First-principles data

1. NaPaOS2 [#63]: HSE06 calculated minimum vertical gap between the valence and conduction bands 1.94 eV, calculated band gap with SOC 1.89 eV, calculated Eg^dir (with SOC) 1.89 eV
2. Ba5Re3O15Cl [#185]: r2SCAN calculated minimum vertical gap between the valence and conduction bands 3.06 eV, calculated band gap with SOC 3.03 eV
3. K2P2O5F2 [#15]: HSE06 calculated minimum vertical gap between the valence and conduction bands 7.17 eV, calculated band gap with SOC 7.10 eV
4. CsTlTcCl6 [#163]: HSE06 calculated minimum vertical gap between the valence and conduction bands 2.97 eV
5. C9H14Cl6N2O4 [#4]: HSE06 calculated minimum vertical gap between the valence and conduction bands 5.66 eV, calculated band gap with SOC 5.65 eV
6. C6H16Br4Cu2N2 [#14]: HSE06 calculated minimum vertical gap between the valence and conduction bands 4.00 eV, calculated band gap with SOC 3.98 eV
7. Mo(PO4)F [#12]: r²SCAN+U calculated minimum vertical gap between the valence and conduction bands 1.73 eV
8. CuCoPdS4 [#74]: HSE06 calculated minimum vertical gap between the valence and conduction bands 1.18 eV, calculated band gap with SOC 0.38 eV, calculated Eg^dir (with SOC) 1.18 eV